Calculated properties

clean Co(0001), surface Co atom (bonded to H and 9 Co; level with the adsorbate-free surface's top heavy atom; one of 4 alike) beside reacted CoCp2 (split into C10H8Co (on Co) and 2 × H (on Co)), areal coverage of 1.19 per square nanometer | r2SCAN+rVV10 (remark: other products may be lower) | Co–H bond length 1.76 Å | smallest bond length d(Co–Co) 2.41 Å | upper end of the Co–Co bond-length range 2.49 Å